{"formula": "rhombohedral CsGeBr₃", "sg": "R3m", "case": "temperature: 800", "xc": "PET-MAD corrected by r2SCAN, by classical dynamics at 300 K", "linear expansion coefficient α at room temperature from MD with a DFT-corrected force field [10⁻⁶/K]": 69.6}